DFT results

In₅CuRh₆ (010) surface in Cmmm, no. 65
functional: DFT-r2SCAN
surface energy γ: 1.41 J/m^2